Simulation summary

Task: estimate the r2SCAN meta-GGA result for Li2PtGe2 [I41/amd].
Answer: volume 15.9 A^3/atom

Q: What does r2SCAN meta-GGA give for HfWNi2B2 [Pmn21]?
A: The shear modulus is 168 GPa and the Young's modulus E is 418 GPa.